r2SCAN run on Ca15Ge8SiO32 in P1 finished: cohesive energy = 5.59 eV per atom
r2SCAN run on BeS in Cc finished: cohesive energy = 4.53 eV per atom; vs lab value: BeS (zincblende, F-43m): cohesive energy 200.8 kcal/mol
r2SCAN run on LiTi3O4 in C2/m finished: cohesive energy = 6.13 eV per atom, density of states at the Fermi energy = 0.37 per eV per atom
r2SCAN run on Zr15WO9N16 in R3 finished: cohesive energy = 7.08 eV per atom
r2SCAN+rVV10 run on Na11CuSi12O12N12 in P1 finished: cohesive energy = 5.35 eV per atom
r2SCAN+rVV10 run on ThSc3Zr6Pt7Au3Pb7Sn3 in R3m finished: cohesive energy = 5.59 eV per atom
r2SCAN run on Hf11Au6N6 in Pmmn finished: cohesive energy = 6.44 eV per atom, density of states at the Fermi energy = 0.28 per eV per atom